First-principles data

Compound & Symmetry & Theory & Result \\
\hline
Dy2SiTe & Fd-3m & r2SCAN & volume per atom 27 Å3/atom \\
Co2IO6 & P312 & r2SCAN & highest magnetic moment on any atom 2.59 Bohr magnetons; μ0M 0.00 T; energy of the lowest non-ferromagnetic order relative to the ferromagnetic state -10 meV per magnetic atom \\
La3SbO6 & Cm & the learned potential PET-MAD, at its own relaxed structure and not DFT's & equilibrium volume predicted by a machine-learned interatomic potential 16.05 Å3/atom; E_f (MLIP energies, MLIP-relaxed geometries) -3.057 eV atom⁻¹; MLIP energy above competing phases (MLIP-relaxed structures) 131 meV atom⁻¹ \\
CePt3Be6 & P6_3/m & PBE & magnetic moment 0.0 μB per atom \\